DFT results

We ran r2SCAN+U on Bi$_2$InCrO$_6$ (space group P2$_1$/c) and found that its elastic shear modulus is 66.2 GPa, its modulus of elasticity in tension is 176 GPa, its Poisson coefficient is 0.33, its mass density is 8.91 g/cm³, its bulk modulus under hydrostatic loading is 168 GPa and its universal anisotropy factor A$_U$ is 0.13.

We ran DFT (r2SCAN) on Mg$_2$Pd$_9$Zn (space group P4/mmm) and found that its elastic shear modulus is 39.9 GPa, its modulus of elasticity in tension is 110 GPa, its Poisson coefficient is 0.38, its mass density is 9.91 g/cm³, its bulk modulus under hydrostatic loading is 151 GPa and its universal anisotropy factor A$_U$ is 1.8.

We ran DFT (r2SCAN) on Ti$_2$TaSn (space group P4/mmm) and found that its elastic shear modulus is 65.3 GPa, its modulus of elasticity in tension is 169 GPa, its Poisson coefficient is 0.30, its mass density is 9.07 g/cm³, its bulk modulus under hydrostatic loading is 139 GPa and its universal anisotropy factor A$_U$ is 0.97.

We ran DFT (r2SCAN) on La$_7$Os$_4$C$_9$ (space group C2/m) and found that its elastic shear modulus is 47.7 GPa, its modulus of elasticity in tension is 125 GPa, its Poisson coefficient is 0.31, its mass density is 8.35 g/cm³, its bulk modulus under hydrostatic loading is 108 GPa and its universal anisotropy factor A$_U$ is 1.4.

We ran DFT (r2SCAN) on Ba$_{12}$AgAu$_6$ (space group Im$\bar{3}$) and found that its elastic shear modulus is 4.1 GPa, its modulus of elasticity in tension is 11.2 GPa, its Poisson coefficient is 0.36, its mass density is 6.04 g/cm³, its bulk modulus under hydrostatic loading is 13.8 GPa and its universal anisotropy factor A$_U$ is 2.3.

When Fe$_2$Pd$_5$Pt$_5$ (space group C2/m) is calculated with DFT (r2SCAN), the elastic shear modulus is 76.8 GPa, the modulus of elasticity in tension is 206 GPa, the Poisson coefficient is 0.34, the mass density is 15.2 g/cm³, the bulk modulus under hydrostatic loading is 217 GPa and the universal anisotropy factor A$_U$ is 0.82.

When LaMnIrSi2 (space group I-4m2) is calculated with DFT (r2SCAN), the elastic shear modulus is 83.9 GPa, the modulus of elasticity in tension is 207 GPa, the Poisson coefficient is 0.23, the mass density is 8.30 g/cm³, the bulk modulus under hydrostatic loading is 128 GPa and the universal anisotropy factor A$_U$ is 0.18.

When Mn$_2$RhSe$_4$ (space group Cm) is calculated with DFT (r2SCAN), the elastic shear modulus is 27.3 GPa, the modulus of elasticity in tension is 71.0 GPa, the Poisson coefficient is 0.30, the mass density is 6.24 g/cm³, the bulk modulus under hydrostatic loading is 58.1 GPa and the universal anisotropy factor A$_U$ is 0.28.

When Ca$_3$Ir (space group Cmcm) is calculated with r2SCAN+rVV10, the elastic shear modulus is 17.6 GPa, the modulus of elasticity in tension is 44.5 GPa, the Poisson coefficient is 0.26, the mass density is 4.51 g/cm³, the bulk modulus under hydrostatic loading is 26.8 GPa and the universal anisotropy factor A$_U$ is 2.2.

We ran DFT (r2SCAN) on TaCoNiRu (space group Pmmm) and found that its elastic shear modulus is 118 GPa, its modulus of elasticity in tension is 303 GPa, its Poisson coefficient is 0.29, its mass density is 12.8 g/cm³, its bulk modulus under hydrostatic loading is 235 GPa and its universal anisotropy factor A$_U$ is 0.93.

When Cu3Ga3SiSe8 (space group P-4) is calculated with DFT (r2SCAN), the elastic shear modulus is 30.3 GPa, the modulus of elasticity in tension is 77.5 GPa, the Poisson coefficient is 0.28, the mass density is 5.23 g/cm³, the bulk modulus under hydrostatic loading is 57.9 GPa and the universal anisotropy factor A$_U$ is 0.80.

We ran DFT (r2SCAN) on Ba$_2$Au$_3$Sn$_4$Ge (space group P$\bar{4}$m2) and found that its elastic shear modulus is 20.2 GPa, its modulus of elasticity in tension is 54.5 GPa, its Poisson coefficient is 0.35, its mass density is 8.85 g/cm³, its bulk modulus under hydrostatic loading is 61.3 GPa and its universal anisotropy factor A$_U$ is 0.18.

When La$_9$In$_2$Al (space group P4/mmm) is calculated with DFT (r2SCAN), the elastic shear modulus is 21.5 GPa, the modulus of elasticity in tension is 53.9 GPa, the Poisson coefficient is 0.25, the mass density is 6.48 g/cm³, the bulk modulus under hydrostatic loading is 36.4 GPa and the universal anisotropy factor A$_U$ is 0.17.

We ran DFT (r2SCAN) on YAu$_2$Al$_3$ (space group C2/m) and found that its elastic shear modulus is 47.9 GPa, its modulus of elasticity in tension is 126 GPa, its Poisson coefficient is 0.31, its mass density is 8.26 g/cm³, its bulk modulus under hydrostatic loading is 112 GPa and its universal anisotropy factor A$_U$ is 0.21.

We ran DFT (r2SCAN) on VMnIr$_2$ (space group P4/mmm) and found that its elastic shear modulus is 134 GPa, its modulus of elasticity in tension is 340 GPa, its Poisson coefficient is 0.26, its mass density is 15 g/cm³, its bulk modulus under hydrostatic loading is 239 GPa and its universal anisotropy factor A$_U$ is 0.66.

When Pt$_3$In$_8$Ga (space group Pm$\bar{3}$m) is calculated with DFT (r2SCAN), the elastic shear modulus is 31.9 GPa, the modulus of elasticity in tension is 85.3 GPa, the Poisson coefficient is 0.34, the mass density is 9.75 g/cm³, the bulk modulus under hydrostatic loading is 88.7 GPa and the universal anisotropy factor A$_U$ is 0.03.

We ran DFT (r2SCAN) on Pd$_3$Pt$_2$Cu$_6$ (space group R$\bar{3}$m) and found that its elastic shear modulus is 70.1 GPa, its modulus of elasticity in tension is 187 GPa, its Poisson coefficient is 0.33, its mass density is 12.4 g/cm³, its bulk modulus under hydrostatic loading is 189 GPa and its universal anisotropy factor A$_U$ is 0.97.

We ran DFT (r2SCAN) on Cr4Al3 (space group I4/mmm) and found that its elastic shear modulus is 106 GPa, its modulus of elasticity in tension is 239 GPa, its Poisson coefficient is 0.13, its mass density is 5.07 g/cm³, its bulk modulus under hydrostatic loading is 107 GPa and its universal anisotropy factor A$_U$ is 0.58.

When half-Heusler CePdBi is calculated with r2SCAN+rVV10, the elastic shear modulus is 36.8 GPa, the modulus of elasticity in tension is 95.8 GPa, the Poisson coefficient is 0.30, the mass density is 9.51 g/cm³, the bulk modulus under hydrostatic loading is 80.8 GPa and the universal anisotropy factor A$_U$ is 0.12.

When MgPt$_5$Te (space group P4/mmm) is calculated with DFT (r2SCAN), the elastic shear modulus is 64.7 GPa, the modulus of elasticity in tension is 174 GPa, the Poisson coefficient is 0.34, the mass density is 15.7 g/cm³, the bulk modulus under hydrostatic loading is 182 GPa and the universal anisotropy factor A$_U$ is 0.33.

When ZrIn (space group P4/mmm) is calculated with DFT (r2SCAN), the elastic shear modulus is 55.0 GPa, the modulus of elasticity in tension is 140 GPa, the Poisson coefficient is 0.27, the mass density is 7.80 g/cm³, the bulk modulus under hydrostatic loading is 101 GPa and the universal anisotropy factor A$_U$ is 0.85.

When TeO$_3$ (space group P6$_3$22) is calculated with DFT (r2SCAN), the elastic shear modulus is 118 GPa, the modulus of elasticity in tension is 284 GPa, the Poisson coefficient is 0.21, the mass density is 6.65 g/cm³, the bulk modulus under hydrostatic loading is 159 GPa and the universal anisotropy factor A$_U$ is 0.47. Measurements on TeO3 (α) find a density of 5.08 g/cm³.

We ran r2SCAN+rVV10 on La$_5$InTe$_4$ (space group I4/m) and found that its elastic shear modulus is 28.4 GPa, its modulus of elasticity in tension is 72.9 GPa, its Poisson coefficient is 0.28, its mass density is 6.41 g/cm³, its bulk modulus under hydrostatic loading is 55.8 GPa and its universal anisotropy factor A$_U$ is 3.0.

When LaHf2Rh2 (space group I4/mmm) is calculated with DFT (r2SCAN), the elastic shear modulus is 28.0 GPa, the modulus of elasticity in tension is 77.6 GPa, the Poisson coefficient is 0.39, the mass density is 10.5 g/cm³, the bulk modulus under hydrostatic loading is 112 GPa and the universal anisotropy factor A$_U$ is 0.33.